Simulation summary

r²SCAN run on In₆Se₅S, nanosheet (remark: doubtful) finished: m_h* (harmonic average over directions) = 6.454 m_e
PBE run on TaSi₃C₄ (No. 156), under uniaxial strain of +1.6% in the [0001] direction, other dimensions fixed finished: DOS near E_F (about ±0.2 eV) = 0.367 states/eV per atom
MACE-MPA-0 (machine-learned potential) run on MnVO₃ (No. 161) (remark: doubtful: it relaxed to a cell whose proportions differ from the given one's by over 8%) finished: lowest Γ-point phonon frequency excluding acoustic modes (imaginary reported as negative) = -237.3 cm⁻¹
vdW-DF-cx run on GeSiO₄ (No. 5), under biaxial strain of -1.2% in the (001) plane finished: conduction-band effective mass = 0.90 m_e